DFT results

monoclinic hafnium oxide, interstitial Hf, net magnetization 0 μB (q = +2), 1 μB (q = +1) by HSE06 (remark: a lower electronic state was found; such energies were too low in their lab check) -> photon energy of vertical emission on electron capture at charge +2, if radiative 0.66 eV, vertical excitation energy from the defect level to the CBM, initial charge state +1 2.24 eV
4H-silicon carbide, substitutional Ir impurity at the Si site, h configuration on the Si sublattice, M(q = +1) = 0 μ_B, M(q = 0) = 1 μ_B by HSE06 (remark: such energies were too low in their lab check) -> photon energy of vertical emission on electron capture at charge +1, if radiative 1.07 eV, vertical excitation energy from the defect level to the CBM, initial charge state 0 1.67 eV, vertical emission energy for radiative capture of a hole by the defect in charge state 0 1.47 eV, vertical photoionization energy for hole emission from charge state +1 2.07 eV
wurtzite gallium nitride, substitutional Tc impurity at the Ga site, net magnetization 1 μB (q = +1), 0 μB (q = 0) by HISS (remark: such values missed their lab check) -> photon energy of vertical emission on electron capture at charge +1, if radiative 0.91 eV, vertical excitation energy from the defect level to the CBM, initial charge state 0 2.04 eV, vertical emission energy for radiative capture of a hole by the defect in charge state 0 2.02 eV, vertical photoionization energy for hole emission from charge state +1 3.15 eV
silicon-I, substitutional Y, net magnetization 1 μB (q = 0), 0 μB (q = -1) by DD-r2SCAN (remark: such values missed their lab check) -> photon energy of vertical emission on electron capture at charge 0, if radiative 0.44 eV, vertical excitation energy from the defect level to the CBM, initial charge state -1 0.73 eV, vertical emission energy for radiative capture of a hole by the defect in charge state -1 0.42 eV, vertical photoionization energy for hole emission from charge state 0 0.71 eV
β-Si3N4 (space group P63/m), interstitial C, net spin 1 μB at charge -1 and 0 μB at charge -2, in a metastable form at charge -1 by HISS (remark: such values missed their lab check) -> photon energy of vertical emission on electron capture at charge -1, if radiative 1.63 eV, vertical excitation energy from the defect level to the CBM, initial charge state -2 4.53 eV, vertical emission energy for radiative capture of a hole by the defect in charge state -2 2.09 eV, vertical photoionization energy for hole emission from charge state -1 4.99 eV
monoclinic gallium oxide, substitutional As impurity at the O site, 4-fold Ga-coordinated O site, mean distance 2.01 Å, total magnetic moment 1 μB for q = +4 and 0 μB for q = +3 by HSE06 (remark: it has rearranged away from the named sites; one charge is never the lowest (negative U); an unsure charge correction; the host also self-traps holes; such energies were too low in their lab check) -> vertical emission energy for radiative capture of a hole by the defect in charge state +3 0.20 eV, vertical photoionization energy for hole emission from charge state +4 3.31 eV
m-zirconia, substitutional S impurity at the O site, 3-fold Zr-coordinated O site, mean distance 2.09 Å, total magnetic moment 1 μB for q = +1 and 0 μB for q = 0 by DD-r2SCAN (remark: it has rearranged away from the named sites; one charge is never the lowest (negative U); the host also self-traps holes; such values missed their lab check) -> vertical emission energy for radiative capture of a hole by the defect in charge state 0 0.89 eV, vertical photoionization energy for hole emission from charge state +1 3.40 eV
alpha-quartz SiO2 (space group P3221), N on O's site, net spin 2 μB at charge +1 and 1 μB at charge 0 by DD-r2SCAN (remark: such values missed their lab check) -> photon energy of vertical emission on electron capture at charge +1, if radiative 5.77 eV, vertical excitation energy from the defect level to the CBM, initial charge state 0 9.11 eV, vertical emission energy for radiative capture of a hole by the defect in charge state 0 1.47 eV, vertical photoionization energy for hole emission from charge state +1 4.81 eV
monoclinic HZO (space group Pc), substitutional Pt impurity at the Hf site, spin magnetic moments of 1 and 0 μB in charge states -1 and -2, respectively, metastable in charge state -2 by r2SCAN (remark: the host also self-traps holes; such energies were too low in their lab check) -> vertical emission energy for radiative capture of a hole by the defect in charge state -2 1.08 eV, vertical photoionization energy for hole emission from charge state -1 3.74 eV
zinc-blende GaP (space group F-43m), Au on Ga's site, net spin 2 μB at charge 0 and 1 μB at charge -1 by HISS (remark: the spin is unsure; such values missed their lab check) -> photon energy of vertical emission on electron capture at charge 0, if radiative 1.68 eV, vertical excitation energy from the defect level to the CBM, initial charge state -1 2.02 eV, vertical emission energy for radiative capture of a hole by the defect in charge state -1 0.52 eV, vertical photoionization energy for hole emission from charge state 0 0.86 eV
zinc blende SiGe, Si vacancy next to a substitutional B impurity at the Ge site, alloy with ordered site occupancy, spin-only moment 1 μ_B at charge state 0, 2 μ_B at charge state -1 by DD-r2SCAN (remark: the spin is unsure; such values missed their lab check) -> photon energy of vertical emission on electron capture at charge 0, if radiative 0.59 eV, vertical excitation energy from the defect level to the CBM, initial charge state -1 0.82 eV, vertical emission energy for radiative capture of a hole by the defect in charge state -1 0.28 eV, vertical photoionization energy for hole emission from charge state 0 0.51 eV
cubic diamond (carbon), substitutional Os, net magnetization 1 μB (q = +1), 0 μB (q = 0) by r2SCAN (remark: one charge would lose its carrier to a band; such energies were too low in their lab check) -> photon energy of vertical emission on electron capture at charge +1, if radiative 4.33 eV
α-alumina, substitutional Y impurity at the Al site, net magnetization 1 μB (q = +1), 0 μB (q = 0) by HSE06 (remark: such energies were too low in their lab check) -> photon energy of vertical emission on electron capture at charge +1, if radiative 6.05 eV, vertical photoionization energy for hole emission from charge state +1 2.07 eV
InGaZnO4 (space group P2/m), Pt on Ga's site, with its cations ordered, net spin 1 μB at charge +2 and 0 μB at charge +1 by HSE06 (remark: such energies were too low in their lab check) -> photon energy of vertical emission on electron capture at charge +2, if radiative 1.61 eV, vertical photoionization energy for hole emission from charge state +2 1.41 eV